First-principles data

Crystal  Symmetry  Case  Method  Result
NaAlAsH  P63mc  -  MACE-MPA-0 (machine-learned potential)  G_H 20.72 GPa; E_VRH 52.47 GPa; c11 90.74 GPa; c12 35.09 GPa; c13 19.05 GPa; c33 41.31 GPa
C2H8ClNOPb  #2  -  rVV10  G_H 3.84 GPa; E_VRH 10.10 GPa; isotropic Poisson ratio (VRH) 0.317
GdNiAl4Ge2  R-3m  -  MACE-MPA-0 (machine-learned potential)  G_H 39.69 GPa; E_VRH 101.7 GPa; c11 137.8 GPa; c12 47.56 GPa; c13 51.21 GPa; c33 122.5 GPa
In8P3Sb5  #156  -  PET-OMAD-S (machine-learned potential)  G_H 20.48 GPa; E_VRH 53.67 GPa; c11 72.95 GPa; c12 35.06 GPa; c13 29.04 GPa; c33 92.83 GPa
Hf6AlGaN2  #38  -  SevenNet-0 (machine-learned potential)  G_H 46.21 GPa; E_VRH 124.6 GPa; isotropic Poisson ratio (VRH) 0.348; isotropic aggregate V_P 4.086 km s⁻¹; transverse acoustic velocity v_T in polycrystalline form 1.974 km s⁻¹; Debye characteristic temperature from elastic data 258.2 K
Ba3NbO5  #71  -  MACE-MPA-0 (machine-learned potential)  G_H 24.24 GPa; E_VRH 63.65 GPa; isotropic Poisson ratio (VRH) 0.313; isotropic aggregate V_P 3.903 km s⁻¹; transverse acoustic velocity v_T in polycrystalline form 2.036 km s⁻¹; Debye characteristic temperature from elastic data 256.6 K
La2Cu2AlInGa4  #25  cell parameters taken from La2Au2AlInGa4  MACE-MPA-0 (machine-learned potential)  G_H 34.35 GPa; E_VRH 84.08 GPa; isotropic Poisson ratio (VRH) 0.224; isotropic aggregate V_P 3.924 km s⁻¹; transverse acoustic velocity v_T in polycrystalline form 2.341 km s⁻¹; Debye characteristic temperature from elastic data 275.8 K
Mg2Cd2SSe2Te  #38  -  PET-OMat-S (machine-learned potential)  G_H 14.77 GPa; E_VRH 39.74 GPa; isotropic Poisson ratio (VRH) 0.345; isotropic aggregate V_P 3.843 km s⁻¹; transverse acoustic velocity v_T in polycrystalline form 1.870 km s⁻¹; Debye characteristic temperature from elastic data 203.5 K
Ti2CoCu  #139  -  EAM (force field)  G_H 39.49 GPa; E_VRH 106.8 GPa; c11 156.2 GPa; c12 83.10 GPa; c13 116.7 GPa; c33 144.3 GPa
Zr4CuZnGa2  #166  -  PET-OMat-S (machine-learned potential)  G_H 16.58 GPa; E_VRH 47.33 GPa; c11 161.2 GPa; c12 91.58 GPa; c13 72.97 GPa; c33 179.8 GPa
Y4HfPt5  #123  -  MACE-MPA-0 (machine-learned potential)  G_H 34.42 GPa; E_VRH 93.94 GPa; c11 159.6 GPa; c12 98.88 GPa; c13 90.59 GPa; c33 163.0 GPa
V4Ru3Co  #123  -  SevenNet-0 (machine-learned potential)  G_H 39.12 GPa; E_VRH 110.5 GPa; c11 309.2 GPa; c12 205.1 GPa; c13 201.1 GPa; c33 198.2 GPa